Relaxed structures from a DFT study of these cases:
- a 2-atom Bi cluster on Pt(111)
- a single Bi adatom on Pt(111)
- a 3-atom Bi cluster on Pt(111)
- a 4-atom Bi cluster on Pt(111)
- a 5-atom Bi cluster on Pt(111)
- a 6-atom Bi cluster on Pt(111)

They can include metastable forms and reference structures, such as a clean host or a free molecule. Learned potentials proposed many of the starting structures, and made any amorphous part.

A slab (BiPt64), relaxed in r2SCAN+rVV10 with the first 32 atoms held:
65
Lattice="11.1036 0 0 5.5518 9.616 0 0 0 25.3" pbc="T T F"
Pt 1.388 0.801 2
Pt 4.164 0.801 2
Pt 6.94 0.801 2
Pt 9.716 0.801 2
Pt 2.776 3.205 2
Pt 5.552 3.205 2
Pt 8.328 3.205 2
Pt 11.104 3.205 2
Pt 4.164 5.609 2
Pt 6.94 5.609 2
Pt 9.716 5.609 2
Pt 12.492 5.609 2
Pt 5.552 8.013 2
Pt 8.328 8.013 2
Pt 11.104 8.013 2
Pt 13.879 8.013 2
Pt 2.776 1.603 4.266
Pt 5.552 1.603 4.266
Pt 8.328 1.603 4.266
Pt 11.104 1.603 4.266
Pt 4.164 4.007 4.266
Pt 6.94 4.007 4.266
Pt 9.716 4.007 4.266
Pt 12.492 4.007 4.266
Pt 5.552 6.411 4.266
Pt 8.328 6.411 4.266
Pt 11.104 6.411 4.266
Pt 13.879 6.411 4.266
Pt 6.94 8.815 4.266
Pt 9.716 8.815 4.266
Pt 12.492 8.815 4.266
Pt 15.267 8.815 4.266
Pt 4.162 2.401 6.509
Pt 6.936 2.384 6.519
Pt 9.709 2.4 6.509
Pt 12.488 2.403 6.508
Pt 5.548 4.806 6.498
Pt 8.326 4.806 6.499
Pt 11.1 4.809 6.509
Pt 13.875 4.81 6.509
Pt 6.936 7.213 6.499
Pt 9.727 7.22 6.52
Pt 12.486 7.216 6.549
Pt 15.247 7.22 6.519
Pt 8.326 9.614 6.509
Pt 11.104 9.61 6.548
Pt 13.868 9.61 6.548
Pt 16.648 9.614 6.509
Pt 1.373 0.795 8.793
Pt 4.118 0.813 8.799
Pt 9.731 0.812 8.798
Pt 2.76 3.198 8.792
Pt 5.534 3.216 8.791
Pt 8.316 3.216 8.792
Pt 11.088 3.198 8.793
Pt 4.163 5.591 8.79
Pt 6.927 5.604 8.788
Pt 9.689 5.593 8.792
Pt 12.477 5.566 8.8
Pt 5.553 8 8.792
Pt 8.299 8.001 8.792
Pt 6.923 0.872 8.866
Pt 11.023 7.969 8.871
Pt 13.931 7.966 8.866
Bi 12.482 8.81 10.914

A slab (BiPt64), relaxed in r2SCAN+rVV10 with the first 32 atoms held:
65
Lattice="11.1036 0 0 5.5518 9.616 0 0 0 25.3" pbc="T T F"
Pt 1.388 0.801 2
Pt 4.164 0.801 2
Pt 6.94 0.801 2
Pt 9.716 0.801 2
Pt 2.776 3.205 2
Pt 5.552 3.205 2
Pt 8.328 3.205 2
Pt 11.104 3.205 2
Pt 4.164 5.609 2
Pt 6.94 5.609 2
Pt 9.716 5.609 2
Pt 12.492 5.609 2
Pt 5.552 8.013 2
Pt 8.328 8.013 2
Pt 11.104 8.013 2
Pt 13.879 8.013 2
Pt 2.776 1.603 4.266
Pt 5.552 1.603 4.266
Pt 8.328 1.603 4.266
Pt 11.104 1.603 4.266
Pt 4.164 4.007 4.266
Pt 6.94 4.007 4.266
Pt 9.716 4.007 4.266
Pt 12.492 4.007 4.266
Pt 5.552 6.411 4.266
Pt 8.328 6.411 4.266
Pt 11.104 6.411 4.266
Pt 13.879 6.411 4.266
Pt 6.94 8.815 4.266
Pt 9.716 8.815 4.266
Pt 12.492 8.815 4.266
Pt 15.267 8.815 4.266
Pt 2.778 0.002 6.508
Pt 5.556 0.002 6.508
Pt 1.389 2.408 6.503
Pt 4.167 2.407 6.508
Pt 6.944 2.407 6.503
Pt 9.718 2.4 6.501
Pt 2.788 4.817 6.528
Pt 5.545 4.817 6.528
Pt 8.325 4.813 6.501
Pt 11.111 4.813 6.5
Pt 6.933 7.219 6.527
Pt 9.719 7.212 6.503
Pt 12.505 7.219 6.528
Pt 5.554 9.607 6.527
Pt 13.883 9.607 6.528
Pt 4.167 7.214 6.551
Pt 1.404 0.824 8.796
Pt 4.169 0.805 8.794
Pt 6.935 0.823 8.795
Pt 9.721 0.836 8.793
Pt 2.771 3.192 8.796
Pt 5.567 3.192 8.795
Pt 8.335 3.21 8.791
Pt 11.106 3.211 8.791
Pt 6.972 5.598 8.793
Pt 9.721 5.61 8.791
Pt 12.47 5.598 8.793
Pt 8.355 8.017 8.796
Pt 11.088 8.017 8.796
Pt 4.168 5.537 8.862
Pt 5.626 8.057 8.86
Pt 13.818 8.054 8.862
Bi 4.174 7.218 10.909

A slab (BiPt64), relaxed in RPBE with the first 32 atoms held:
65
Lattice="11.2939 0 0 5.6469 9.7808 0 0 0 25.7336" pbc="T T F"
Pt 1.412 0.815 2.034
Pt 4.235 0.815 2.034
Pt 7.059 0.815 2.034
Pt 9.883 0.815 2.034
Pt 2.824 3.26 2.034
Pt 5.647 3.26 2.034
Pt 8.471 3.26 2.034
Pt 11.294 3.26 2.034
Pt 4.235 5.705 2.034
Pt 7.059 5.705 2.034
Pt 9.883 5.705 2.034
Pt 12.706 5.705 2.034
Pt 5.647 8.15 2.034
Pt 8.471 8.15 2.034
Pt 11.294 8.15 2.034
Pt 14.117 8.15 2.034
Pt 2.824 1.631 4.339
Pt 5.647 1.631 4.339
Pt 8.471 1.631 4.339
Pt 11.294 1.631 4.339
Pt 4.235 4.076 4.339
Pt 7.059 4.076 4.339
Pt 9.883 4.076 4.339
Pt 12.706 4.076 4.339
Pt 5.647 6.521 4.339
Pt 8.471 6.521 4.339
Pt 11.294 6.521 4.339
Pt 14.117 6.521 4.339
Pt 7.059 8.966 4.339
Pt 9.883 8.966 4.339
Pt 12.706 8.966 4.339
Pt 15.529 8.966 4.339
Pt 4.234 2.442 6.62
Pt 7.055 2.425 6.631
Pt 9.876 2.441 6.621
Pt 12.702 2.444 6.619
Pt 5.643 4.889 6.61
Pt 8.468 4.888 6.61
Pt 11.29 4.891 6.62
Pt 14.113 4.892 6.621
Pt 7.055 7.336 6.61
Pt 9.894 7.343 6.632
Pt 15.509 7.344 6.631
Pt 8.469 9.779 6.62
Pt 16.933 9.779 6.62
Pt 12.7 7.34 6.661
Pt 11.294 9.775 6.66
Pt 14.106 9.775 6.661
Pt 1.396 0.808 8.943
Pt 9.897 0.826 8.949
Pt 2.807 3.253 8.943
Pt 5.629 3.271 8.941
Pt 8.458 3.271 8.942
Pt 11.278 3.253 8.943
Pt 4.235 5.687 8.941
Pt 7.046 5.699 8.939
Pt 9.855 5.689 8.942
Pt 5.649 8.137 8.942
Pt 8.441 8.138 8.942
Pt 4.188 0.826 8.95
Pt 7.042 0.887 9.018
Pt 12.691 5.662 8.95
Pt 11.212 8.105 9.023
Pt 14.17 8.102 9.018
Bi 12.696 8.961 11.101

A slab (BiPt64), relaxed in PBEsol with the first 32 atoms held:
65
Lattice="11.0829 0 0 5.5415 9.5981 0 0 0 25.2529" pbc="T T F"
Pt 1.386 0.799 1.996
Pt 4.156 0.799 1.996
Pt 6.927 0.799 1.996
Pt 9.698 0.799 1.996
Pt 2.771 3.199 1.996
Pt 5.542 3.199 1.996
Pt 8.312 3.199 1.996
Pt 11.083 3.199 1.996
Pt 4.156 5.599 1.996
Pt 6.927 5.599 1.996
Pt 9.698 5.599 1.996
Pt 12.469 5.599 1.996
Pt 5.542 7.998 1.996
Pt 8.312 7.998 1.996
Pt 11.083 7.998 1.996
Pt 13.853 7.998 1.996
Pt 2.771 1.6 4.258
Pt 5.542 1.6 4.258
Pt 8.312 1.6 4.258
Pt 11.083 1.6 4.258
Pt 4.156 4 4.258
Pt 6.927 4 4.258
Pt 9.698 4 4.258
Pt 12.469 4 4.258
Pt 5.542 6.399 4.258
Pt 8.312 6.399 4.258
Pt 11.083 6.399 4.258
Pt 13.853 6.399 4.258
Pt 6.927 8.799 4.258
Pt 9.698 8.799 4.258
Pt 12.469 8.799 4.258
Pt 15.239 8.799 4.258
Pt 2.772 -0.001 6.496
Pt 11.078 -0.001 6.496
Pt 4.157 2.397 6.496
Pt 6.925 2.386 6.502
Pt 9.694 2.397 6.496
Pt 12.467 2.399 6.493
Pt 5.539 4.798 6.486
Pt 8.312 4.798 6.486
Pt 11.083 4.802 6.496
Pt 13.851 4.802 6.496
Pt 6.926 7.2 6.486
Pt 9.709 7.206 6.502
Pt 12.467 7.204 6.53
Pt 15.226 7.205 6.502
Pt 11.087 9.595 6.53
Pt 13.847 9.595 6.53
Pt 1.383 0.8 8.766
Pt 4.125 0.816 8.776
Pt 9.724 0.816 8.776
Pt 6.925 0.874 8.832
Pt 2.768 3.199 8.766
Pt 5.536 3.216 8.765
Pt 8.313 3.216 8.765
Pt 11.082 3.199 8.766
Pt 4.167 5.588 8.765
Pt 6.925 5.599 8.763
Pt 9.683 5.588 8.765
Pt 12.466 5.566 8.776
Pt 5.555 7.992 8.765
Pt 8.295 7.993 8.765
Pt 11.018 7.962 8.832
Pt 13.916 7.961 8.832
Bi 12.468 8.799 10.889

A slab (Bi2Pt64), relaxed in r2SCAN+rVV10 with the first 32 atoms held:
66
Lattice="11.1036 0 0 5.5518 9.616 0 0 0 25.3" pbc="T T F"
Pt 1.388 0.801 2
Pt 4.164 0.801 2
Pt 6.94 0.801 2
Pt 9.716 0.801 2
Pt 2.776 3.205 2
Pt 5.552 3.205 2
Pt 8.328 3.205 2
Pt 11.104 3.205 2
Pt 4.164 5.609 2
Pt 6.94 5.609 2
Pt 9.716 5.609 2
Pt 12.492 5.609 2
Pt 5.552 8.013 2
Pt 8.328 8.013 2
Pt 11.104 8.013 2
Pt 13.879 8.013 2
Pt 2.776 1.603 4.266
Pt 5.552 1.603 4.266
Pt 8.328 1.603 4.266
Pt 11.104 1.603 4.266
Pt 4.164 4.007 4.266
Pt 6.94 4.007 4.266
Pt 9.716 4.007 4.266
Pt 12.492 4.007 4.266
Pt 5.552 6.411 4.266
Pt 8.328 6.411 4.266
Pt 11.104 6.411 4.266
Pt 13.879 6.411 4.266
Pt 6.94 8.815 4.266
Pt 9.716 8.815 4.266
Pt 12.492 8.815 4.266
Pt 15.267 8.815 4.266
Pt 1.384 2.397 6.5
Pt 4.15 2.379 6.511
Pt 6.927 2.394 6.511
Pt 9.711 2.402 6.499
Pt 2.781 4.811 6.504
Pt 5.548 4.807 6.516
Pt 8.311 4.806 6.519
Pt 11.095 4.809 6.5
Pt 12.462 7.214 6.511
Pt 15.264 7.211 6.516
Pt 11.083 9.605 6.544
Pt 13.864 9.612 6.512
Pt 16.645 9.603 6.519
Pt 6.946 7.217 6.564
Pt 9.688 7.215 6.567
Pt 8.316 9.592 6.567
Pt 1.332 0.841 8.795
Pt 6.93 0.797 8.816
Pt 9.673 0.822 8.801
Pt 4.128 0.887 8.85
Pt 2.748 3.221 8.796
Pt 5.517 3.187 8.793
Pt 8.323 3.16 8.801
Pt 11.089 3.198 8.795
Pt 6.937 5.479 8.829
Pt 9.72 5.543 8.795
Pt 4.136 5.595 8.824
Pt 12.491 5.58 8.796
Pt 13.845 7.995 8.793
Pt 5.436 8.078 8.829
Pt 11.159 7.941 8.85
Pt 8.273 7.983 8.975
Bi 6.589 7.011 10.93
Bi 9.904 8.925 10.942

A slab (Bi2Pt64), relaxed in r2SCAN+rVV10 with the first 32 atoms held:
66
Lattice="11.1036 0 0 5.5518 9.616 0 0 0 25.3" pbc="T T F"
Pt 1.388 0.801 2
Pt 4.164 0.801 2
Pt 6.94 0.801 2
Pt 9.716 0.801 2
Pt 2.776 3.205 2
Pt 5.552 3.205 2
Pt 8.328 3.205 2
Pt 11.104 3.205 2
Pt 4.164 5.609 2
Pt 6.94 5.609 2
Pt 9.716 5.609 2
Pt 12.492 5.609 2
Pt 5.552 8.013 2
Pt 8.328 8.013 2
Pt 11.104 8.013 2
Pt 13.879 8.013 2
Pt 2.776 1.603 4.266
Pt 5.552 1.603 4.266
Pt 8.328 1.603 4.266
Pt 11.104 1.603 4.266
Pt 4.164 4.007 4.266
Pt 6.94 4.007 4.266
Pt 9.716 4.007 4.266
Pt 12.492 4.007 4.266
Pt 5.552 6.411 4.266
Pt 8.328 6.411 4.266
Pt 11.104 6.411 4.266
Pt 13.879 6.411 4.266
Pt 6.94 8.815 4.266
Pt 9.716 8.815 4.266
Pt 12.492 8.815 4.266
Pt 15.267 8.815 4.266
Pt 1.397 2.397 6.502
Pt 4.166 2.394 6.509
Pt 6.934 2.397 6.502
Pt 9.718 2.392 6.491
Pt 8.314 4.803 6.499
Pt 11.121 4.803 6.5
Pt 6.936 7.199 6.542
Pt 9.718 7.202 6.52
Pt 12.499 7.198 6.542
Pt 5.553 9.592 6.518
Pt 8.328 9.601 6.512
Pt 11.107 9.601 6.511
Pt 13.881 9.592 6.518
Pt 2.803 4.815 6.566
Pt 5.529 4.815 6.565
Pt 4.165 7.201 6.577
Pt 1.395 0.798 8.793
Pt 4.165 0.772 8.797
Pt 6.935 0.8 8.793
Pt 9.717 0.819 8.801
Pt 2.776 3.143 8.804
Pt 5.554 3.144 8.804
Pt 8.342 3.159 8.794
Pt 11.093 3.158 8.794
Pt 7.035 5.521 8.821
Pt 12.4 5.52 8.82
Pt 9.717 5.562 8.787
Pt 8.352 8.004 8.82
Pt 11.083 8.004 8.821
Pt 5.564 8.091 8.859
Pt 13.871 8.092 8.858
Pt 4.165 5.538 8.984
Bi 5.877 6.509 10.952
Bi 13.553 6.513 10.952

A slab (Bi2Pt64), relaxed in RPBE with the first 32 atoms held:
66
Lattice="11.2939 0 0 5.6469 9.7808 0 0 0 25.7336" pbc="T T F"
Pt 1.412 0.815 2.034
Pt 4.235 0.815 2.034
Pt 7.059 0.815 2.034
Pt 9.883 0.815 2.034
Pt 2.824 3.26 2.034
Pt 5.647 3.26 2.034
Pt 8.471 3.26 2.034
Pt 11.294 3.26 2.034
Pt 4.235 5.705 2.034
Pt 7.059 5.705 2.034
Pt 9.883 5.705 2.034
Pt 12.706 5.705 2.034
Pt 5.647 8.15 2.034
Pt 8.471 8.15 2.034
Pt 11.294 8.15 2.034
Pt 14.117 8.15 2.034
Pt 2.824 1.631 4.339
Pt 5.647 1.631 4.339
Pt 8.471 1.631 4.339
Pt 11.294 1.631 4.339
Pt 4.235 4.076 4.339
Pt 7.059 4.076 4.339
Pt 9.883 4.076 4.339
Pt 12.706 4.076 4.339
Pt 5.647 6.521 4.339
Pt 8.471 6.521 4.339
Pt 11.294 6.521 4.339
Pt 14.117 6.521 4.339
Pt 7.059 8.966 4.339
Pt 9.883 8.966 4.339
Pt 12.706 8.966 4.339
Pt 15.529 8.966 4.339
Pt 1.41 2.438 6.605
Pt 4.224 2.419 6.619
Pt 7.048 2.437 6.616
Pt 9.878 2.444 6.604
Pt 2.831 4.896 6.609
Pt 5.647 4.892 6.625
Pt 8.454 4.893 6.627
Pt 11.287 4.893 6.605
Pt 4.236 7.335 6.625
Pt 12.677 7.34 6.619
Pt 5.641 9.766 6.627
Pt 14.104 9.777 6.616
Pt 7.069 7.342 6.675
Pt 9.857 7.342 6.677
Pt 8.463 9.757 6.677
Pt 11.275 9.77 6.651
Pt 9.848 0.841 8.941
Pt 1.362 0.863 8.935
Pt 5.62 3.245 8.933
Pt 8.475 3.219 8.941
Pt 2.804 3.28 8.936
Pt 11.287 3.257 8.935
Pt 9.897 5.64 8.935
Pt 12.712 5.68 8.936
Pt 14.09 8.137 8.933
Pt 7.061 0.818 8.957
Pt 4.208 0.909 9.004
Pt 7.062 5.573 8.981
Pt 4.211 5.692 8.966
Pt 11.36 8.082 9.004
Pt 5.533 8.222 8.981
Pt 8.424 8.125 9.137
Bi 6.709 7.134 11.112
Bi 10.083 9.083 11.127

A slab (Bi2Pt64), relaxed in PBEsol with the first 32 atoms held:
66
Lattice="11.0829 0 0 5.5415 9.5981 0 0 0 25.2529" pbc="T T F"
Pt 1.386 0.799 1.996
Pt 4.156 0.799 1.996
Pt 6.927 0.799 1.996
Pt 9.698 0.799 1.996
Pt 2.771 3.199 1.996
Pt 5.542 3.199 1.996
Pt 8.312 3.199 1.996
Pt 11.083 3.199 1.996
Pt 4.156 5.599 1.996
Pt 6.927 5.599 1.996
Pt 9.698 5.599 1.996
Pt 12.469 5.599 1.996
Pt 5.542 7.998 1.996
Pt 8.312 7.998 1.996
Pt 11.083 7.998 1.996
Pt 13.853 7.998 1.996
Pt 2.771 1.6 4.258
Pt 5.542 1.6 4.258
Pt 8.312 1.6 4.258
Pt 11.083 1.6 4.258
Pt 4.156 4 4.258
Pt 6.927 4 4.258
Pt 9.698 4 4.258
Pt 12.469 4 4.258
Pt 5.542 6.399 4.258
Pt 8.312 6.399 4.258
Pt 11.083 6.399 4.258
Pt 13.853 6.399 4.258
Pt 6.927 8.799 4.258
Pt 9.698 8.799 4.258
Pt 12.469 8.799 4.258
Pt 15.239 8.799 4.258
Pt 8.307 -0.001 6.498
Pt 1.388 2.397 6.488
Pt 4.152 2.383 6.497
Pt 6.923 2.396 6.498
Pt 9.7 2.401 6.487
Pt 2.78 4.805 6.489
Pt 5.545 4.802 6.502
Pt 8.305 4.803 6.505
Pt 11.081 4.803 6.488
Pt 4.16 7.201 6.502
Pt 6.938 7.205 6.542
Pt 9.683 7.206 6.545
Pt 12.451 7.204 6.497
Pt 5.541 9.59 6.505
Pt 8.311 9.582 6.545
Pt 11.074 9.593 6.528
Pt 1.354 0.844 8.771
Pt 6.941 0.808 8.789
Pt 9.68 0.828 8.774
Pt 4.147 0.893 8.823
Pt 2.763 3.223 8.768
Pt 5.53 3.193 8.769
Pt 8.327 3.171 8.774
Pt 11.088 3.203 8.769
Pt 6.936 5.488 8.805
Pt 4.145 5.593 8.79
Pt 9.72 5.55 8.772
Pt 12.484 5.582 8.768
Pt 11.159 7.944 8.823
Pt 13.843 7.992 8.769
Pt 5.45 8.062 8.805
Pt 8.291 7.987 8.912
Bi 6.662 7.046 10.913
Bi 9.885 8.907 10.923

A slab (Bi3Pt64), relaxed in r2SCAN+rVV10 with the first 32 atoms held:
67
Lattice="11.1036 0 0 5.5518 9.616 0 0 0 25.3" pbc="T T F"
Pt 1.388 0.801 2
Pt 4.164 0.801 2
Pt 6.94 0.801 2
Pt 9.716 0.801 2
Pt 2.776 3.205 2
Pt 5.552 3.205 2
Pt 8.328 3.205 2
Pt 11.104 3.205 2
Pt 4.164 5.609 2
Pt 6.94 5.609 2
Pt 9.716 5.609 2
Pt 12.492 5.609 2
Pt 5.552 8.013 2
Pt 8.328 8.013 2
Pt 11.104 8.013 2
Pt 13.879 8.013 2
Pt 2.776 1.603 4.266
Pt 5.552 1.603 4.266
Pt 8.328 1.603 4.266
Pt 11.104 1.603 4.266
Pt 4.164 4.007 4.266
Pt 6.94 4.007 4.266
Pt 9.716 4.007 4.266
Pt 12.492 4.007 4.266
Pt 5.552 6.411 4.266
Pt 8.328 6.411 4.266
Pt 11.104 6.411 4.266
Pt 13.879 6.411 4.266
Pt 6.94 8.815 4.266
Pt 9.716 8.815 4.266
Pt 12.492 8.815 4.266
Pt 15.267 8.815 4.266
Pt 8.32 0.003 6.5
Pt 6.928 2.416 6.519
Pt 9.711 2.406 6.493
Pt 12.496 2.419 6.511
Pt 2.793 4.819 6.53
Pt 8.311 4.825 6.523
Pt 11.098 4.82 6.501
Pt 4.165 7.201 6.534
Pt 6.944 7.226 6.545
Pt 9.705 7.223 6.542
Pt 12.473 7.231 6.512
Pt 5.549 9.603 6.509
Pt 2.781 0.012 6.563
Pt 5.531 0.012 6.557
Pt 4.16 2.394 6.561
Pt 5.551 4.811 6.551
Pt 1.319 0.839 8.791
Pt 6.986 0.81 8.796
Pt 9.699 0.826 8.8
Pt 5.642 3.219 8.84
Pt 8.363 3.199 8.806
Pt 11.062 3.215 8.804
Pt 2.658 3.251 8.837
Pt 9.725 5.58 8.816
Pt 12.466 5.62 8.794
Pt 11.175 7.973 8.844
Pt 13.865 8.032 8.8
Pt 4.154 0.83 8.947
Pt 4.096 5.597 8.888
Pt 7.001 5.575 8.874
Pt 8.259 7.989 8.855
Pt 5.513 8.1 8.854
Bi 4.132 2.703 10.95
Bi 5.577 6.468 10.929
Bi 9.737 8.601 10.955

A slab (Bi3Pt64), relaxed in r2SCAN+rVV10 with the first 32 atoms held:
67
Lattice="11.1036 0 0 5.5518 9.616 0 0 0 25.3" pbc="T T F"
Pt 1.388 0.801 2
Pt 4.164 0.801 2
Pt 6.94 0.801 2
Pt 9.716 0.801 2
Pt 2.776 3.205 2
Pt 5.552 3.205 2
Pt 8.328 3.205 2
Pt 11.104 3.205 2
Pt 4.164 5.609 2
Pt 6.94 5.609 2
Pt 9.716 5.609 2
Pt 12.492 5.609 2
Pt 5.552 8.013 2
Pt 8.328 8.013 2
Pt 11.104 8.013 2
Pt 13.879 8.013 2
Pt 2.776 1.603 4.266
Pt 5.552 1.603 4.266
Pt 8.328 1.603 4.266
Pt 11.104 1.603 4.266
Pt 4.164 4.007 4.266
Pt 6.94 4.007 4.266
Pt 9.716 4.007 4.266
Pt 12.492 4.007 4.266
Pt 5.552 6.411 4.266
Pt 8.328 6.411 4.266
Pt 11.104 6.411 4.266
Pt 13.879 6.411 4.266
Pt 6.94 8.815 4.266
Pt 9.716 8.815 4.266
Pt 12.492 8.815 4.266
Pt 15.267 8.815 4.266
Pt 5.554 0.001 6.516
Pt 1.393 2.404 6.501
Pt 4.16 2.404 6.509
Pt 6.933 2.399 6.522
Pt 9.712 2.396 6.507
Pt 8.308 4.789 6.505
Pt 11.12 4.817 6.493
Pt 6.927 7.202 6.531
Pt 9.71 7.206 6.507
Pt 5.542 9.601 6.521
Pt 8.322 9.602 6.503
Pt 2.797 4.829 6.559
Pt 5.521 4.829 6.557
Pt 12.503 7.22 6.556
Pt 15.25 7.22 6.597
Pt 13.876 9.596 6.561
Pt 1.42 0.812 8.799
Pt 4.112 0.788 8.804
Pt 6.807 0.839 8.823
Pt 9.823 0.86 8.816
Pt 2.763 3.174 8.811
Pt 5.523 3.187 8.804
Pt 8.336 3.174 8.839
Pt 11.107 3.206 8.794
Pt 7.034 5.532 8.816
Pt 9.704 5.577 8.792
Pt 12.379 5.551 8.809
Pt 8.335 8.007 8.821
Pt 11.039 8.008 8.799
Pt 5.575 8.086 8.856
Pt 4.173 5.547 8.968
Pt 13.842 8.084 8.972
Bi 8.32 0.451 10.93
Bi 13.596 6.308 11.004
Bi 5.884 6.508 10.958

A slab (Bi3Pt64), relaxed in RPBE with the first 32 atoms held:
67
Lattice="11.2939 0 0 5.6469 9.7808 0 0 0 25.7336" pbc="T T F"
Pt 1.412 0.815 2.034
Pt 4.235 0.815 2.034
Pt 7.059 0.815 2.034
Pt 9.883 0.815 2.034
Pt 2.824 3.26 2.034
Pt 5.647 3.26 2.034
Pt 8.471 3.26 2.034
Pt 11.294 3.26 2.034
Pt 4.235 5.705 2.034
Pt 7.059 5.705 2.034
Pt 9.883 5.705 2.034
Pt 12.706 5.705 2.034
Pt 5.647 8.15 2.034
Pt 8.471 8.15 2.034
Pt 11.294 8.15 2.034
Pt 14.117 8.15 2.034
Pt 2.824 1.631 4.339
Pt 5.647 1.631 4.339
Pt 8.471 1.631 4.339
Pt 11.294 1.631 4.339
Pt 4.235 4.076 4.339
Pt 7.059 4.076 4.339
Pt 9.883 4.076 4.339
Pt 12.706 4.076 4.339
Pt 5.647 6.521 4.339
Pt 8.471 6.521 4.339
Pt 11.294 6.521 4.339
Pt 14.117 6.521 4.339
Pt 7.059 8.966 4.339
Pt 9.883 8.966 4.339
Pt 12.706 8.966 4.339
Pt 15.529 8.966 4.339
Pt 5.654 -0.001 6.623
Pt 1.419 2.447 6.605
Pt 4.233 2.446 6.613
Pt 7.054 2.439 6.628
Pt 9.88 2.436 6.615
Pt 8.451 4.872 6.614
Pt 11.314 4.902 6.601
Pt 7.045 7.325 6.638
Pt 9.878 7.329 6.612
Pt 5.637 9.764 6.63
Pt 8.466 9.766 6.607
Pt 2.848 4.916 6.669
Pt 5.618 4.914 6.665
Pt 12.722 7.344 6.666
Pt 15.514 7.345 6.71
Pt 14.117 9.761 6.67
Pt 1.452 0.83 8.936
Pt 4.188 0.804 8.943
Pt 2.817 3.23 8.95
Pt 5.624 3.242 8.943
Pt 11.304 3.264 8.933
Pt 9.877 5.673 8.93
Pt 11.231 8.146 8.939
Pt 6.925 0.856 8.971
Pt 10.003 0.879 8.968
Pt 8.486 3.23 8.981
Pt 7.162 5.626 8.968
Pt 12.597 5.647 8.964
Pt 8.485 8.148 8.961
Pt 5.681 8.229 9.008
Pt 4.253 5.641 9.124
Pt 14.085 8.228 9.132
Bi 8.463 0.471 11.108
Bi 5.988 6.623 11.141
Bi 13.843 6.421 11.191

A slab (Bi3Pt64), relaxed in PBEsol with the first 32 atoms held:
67
Lattice="11.0829 0 0 5.5415 9.5981 0 0 0 25.2529" pbc="T T F"
Pt 1.386 0.799 1.996
Pt 4.156 0.799 1.996
Pt 6.927 0.799 1.996
Pt 9.698 0.799 1.996
Pt 2.771 3.199 1.996
Pt 5.542 3.199 1.996
Pt 8.312 3.199 1.996
Pt 11.083 3.199 1.996
Pt 4.156 5.599 1.996
Pt 6.927 5.599 1.996
Pt 9.698 5.599 1.996
Pt 12.469 5.599 1.996
Pt 5.542 7.998 1.996
Pt 8.312 7.998 1.996
Pt 11.083 7.998 1.996
Pt 13.853 7.998 1.996
Pt 2.771 1.6 4.258
Pt 5.542 1.6 4.258
Pt 8.312 1.6 4.258
Pt 11.083 1.6 4.258
Pt 4.156 4 4.258
Pt 6.927 4 4.258
Pt 9.698 4 4.258
Pt 12.469 4 4.258
Pt 5.542 6.399 4.258
Pt 8.312 6.399 4.258
Pt 11.083 6.399 4.258
Pt 13.853 6.399 4.258
Pt 6.927 8.799 4.258
Pt 9.698 8.799 4.258
Pt 12.469 8.799 4.258
Pt 15.239 8.799 4.258
Pt 1.402 2.401 6.488
Pt 4.166 2.398 6.497
Pt 6.931 2.393 6.505
Pt 9.708 2.39 6.496
Pt 2.802 4.815 6.538
Pt 5.531 4.813 6.538
Pt 8.308 4.785 6.488
Pt 11.105 4.803 6.482
Pt 6.931 7.192 6.516
Pt 9.704 7.194 6.495
Pt 12.488 7.201 6.53
Pt 5.548 9.588 6.508
Pt 8.32 9.588 6.492
Pt 11.099 9.596 6.505
Pt 13.866 9.585 6.534
Pt 4.161 7.202 6.566
Pt 1.442 0.813 8.774
Pt 4.145 0.789 8.78
Pt 6.849 0.832 8.801
Pt 9.816 0.856 8.804
Pt 2.788 3.166 8.785
Pt 5.553 3.174 8.783
Pt 8.35 3.181 8.792
Pt 11.108 3.194 8.773
Pt 7.043 5.533 8.792
Pt 12.386 5.532 8.783
Pt 9.713 5.573 8.767
Pt 8.351 8 8.798
Pt 11.054 7.991 8.778
Pt 5.596 8.07 8.825
Pt 4.199 5.525 8.92
Pt 13.855 8.03 8.88
Bi 8.33 0.303 10.914
Bi 5.873 6.496 10.939
Bi 13.613 6.311 10.976

A slab (Bi4Pt64, net moment 5.3 μB), relaxed in r2SCAN+rVV10 with the first 32 atoms held:
68
Lattice="11.1036 0 0 5.5518 9.616 0 0 0 25.3" pbc="T T F"
Pt 1.388 0.801 2
Pt 4.164 0.801 2
Pt 6.94 0.801 2
Pt 9.716 0.801 2
Pt 2.776 3.205 2
Pt 5.552 3.205 2
Pt 8.328 3.205 2
Pt 11.104 3.205 2
Pt 4.164 5.609 2
Pt 6.94 5.609 2
Pt 9.716 5.609 2
Pt 12.492 5.609 2
Pt 5.552 8.013 2
Pt 8.328 8.013 2
Pt 11.104 8.013 2
Pt 13.879 8.013 2
Pt 2.776 1.603 4.266
Pt 5.552 1.603 4.266
Pt 8.328 1.603 4.266
Pt 11.104 1.603 4.266
Pt 4.164 4.007 4.266
Pt 6.94 4.007 4.266
Pt 9.716 4.007 4.266
Pt 12.492 4.007 4.266
Pt 5.552 6.411 4.266
Pt 8.328 6.411 4.266
Pt 11.104 6.411 4.266
Pt 13.879 6.411 4.266
Pt 6.94 8.815 4.266
Pt 9.716 8.815 4.266
Pt 12.492 8.815 4.266
Pt 15.267 8.815 4.266
Pt 8.306 0.01 6.549
Pt 11.106 0.016 6.512
Pt 4.17 2.416 6.521
Pt 9.704 2.418 6.52
Pt 12.489 2.403 6.509
Pt 5.57 4.824 6.521
Pt 8.329 4.813 6.544
Pt 11.087 4.829 6.518
Pt 13.875 4.809 6.501
Pt 6.956 7.216 6.547
Pt 12.48 7.222 6.531
Pt 15.252 7.235 6.506
Pt 8.33 9.603 6.547
Pt 5.554 0.017 6.565
Pt 6.938 2.394 6.564
Pt 9.712 7.235 6.56
Pt 9.723 0.803 8.796
Pt 1.296 0.855 8.828
Pt 4.2 0.864 8.824
Pt 2.744 3.235 8.823
Pt 8.406 3.229 8.847
Pt 11.129 3.22 8.808
Pt 5.457 3.272 8.844
Pt 4.134 5.618 8.798
Pt 12.508 5.578 8.819
Pt 5.522 8.018 8.79
Pt 11.069 7.968 8.846
Pt 13.943 7.96 8.842
Pt 6.856 5.596 8.864
Pt 9.793 5.566 8.862
Pt 6.96 0.828 8.961
Pt 8.306 8.048 8.953
Bi 2.738 0.319 10.958
Bi 6.911 2.682 10.972
Bi 8.348 6.231 10.974
Bi 12.525 8.59 10.965
